| formula | case | method | remark | calculated E_g [eV] |
|---|---|---|---|---|
| α-In₂Se₃-type In₂Se₂Te QL, atomic order Se-In-Te-In-Se (bottom first) | optimized from a polar initial structure, lower metal tetrahedrally and upper metal octahedrally coordinated | PBEsol | not checked against measurements; rough, as the gap is nearly or fully closed; another form is lower than the polar one | 0.0 |